* theta-Al2O3 (C2/m), N on O's site next to interstitial H, charge +1, spin 1/2, on the O site with 3 Al at a mean 1.79 Å, about C1 symmetry, nucleus: Al with 3 O at 1.72 to 1.85 Å and 1 N at 1.82 Å, 1.82 Å from the atom with the most spin: r²SCAN on HSE06 geometries (remark: this charge is never the stable one; the isotropic part lacks core polarization) isotropic ²⁷Al hyperfine coupling a -40.1 MHz, axial ²⁷Al hyperfine coupling b (A∥ = a + 2b) -0.78 MHz
* the aqueous oxidation of the Si-Si bond of Si(SiH3)2F-SiH3 (a cluster model of silicon) by H2O2 with HCl, 3 further explicit waters, etchant at 1 mol/L, its parts already together, one-step oxidation: r²SCAN-D4/SMD//B3LYP-D4 (remark: this method missed its lab check) Gibbs energy barrier at 25 °C (largest rise from the reactants or any minimum reached first) 70.0 kJ/mol, log10 of the Eyring rate per bond in s⁻¹ (25 °C, 1 mol/L of preassociated etchant) 0.5
* adsorbed H on Si-precovered (13.4 nm⁻²) Ni-terminated δ-Ni2Si(100) (cell axes ordered b < a < c), periodic surface cell of 1.05 square nanometres: r²SCAN+rVV10//rev-vdW-DF2 (remark: the same calculation in rev-vdW-DF2 missed its lab check on clean surfaces; the surface itself rearranges) formation energy (against H2(g)) -0.96 eV, change in adsorption energy from the clean surface (positive if weaker) -0.62 eV
* Al (Fm-3m, No. 225), He trapped at a vacancy, p(He) = 1 bar, vacancies in thermal equilibrium, compound formation neglected: RPBE on rescaled r²SCAN geometries (remark: not checked against measurements) log10 of the solubility in He atoms per host atom (100 °C) -29.6, log10 of the solubility in He atoms per host atom (400 °C) -19.1, log10 of the solubility in He atoms per host atom (800 °C) -14.1
* tungsten (110) (clean starting surface, added oxygen coverage 7.1 nm⁻²), recoil ejection of W from the surface, outward kick perpendicular to the surface on the W atom (10 W-W plus 2 W-O surface bonds, 1.15 Å below the top atom), 0.85 nm² supercell at 0 K: DFT (r2SCAN) mean length of its W-W bonds to the surface (before the kick) 2.91 Å, mean length of its W-O bonds to the surface (before the kick) 2.06 Å, Bader charge of the kicked W (before the kick) 0.57 e, mean Bader charge of the O bonded to it (before the kick) -1.04 e, mean Bader charge of the W bonded to it (before the kick) 0.27 e
* α-cristobalite SiO2(101) with 4.9 single silanols per nm², reaction O-H* + O-AlMe2* → (O)2AlMe* + CH4 (later ligand exchange; following O-H* + AlMe3 → O-AlMe2* + CH4; the grafted Al is bonded to one O and one OH of the surface), 1.63 nm² cell: RPBE//r²SCAN+rVV10 (remark: not checked against measurements) reaction energy (to the separated products) -1.13 eV, reaction energy (to the separated products, at the best site found) -1.09 eV, reaction energy (to the adsorbed products, before desorption) -0.96 eV, desorption energy of the gaseous product -0.16 eV
* dissociation of adsorbed CH2CO into adsorbed CH2C and O on Ni/Si-terminated NiSi(010) (b < a < c setting): optB88-vdW//rev-vdW-DF2 (remark: the same calculation in rev-vdW-DF2 missed its lab check) activation barrier from the adsorbed reactant 1.46 eV, energy of the transition state relative to the gas-phase reactant -1.06 eV
* the reaction chd* → cyclo[CH2CHCHCHCHCH]* + H* on Mo(110) precovered with 10.7 CO per nm², 1.12 nm² cell, chd: 1,3-cyclohexadiene: harmonic transition-state theory on RPBE//rev-vdW-DF2 (remark: any barrier to entering the layer is left out; may be too fast, as any rise to the separated fragments isn't counted) log10 of the reaction probability per collision from the gas (300 °C, if the layer doesn't block it) -36.6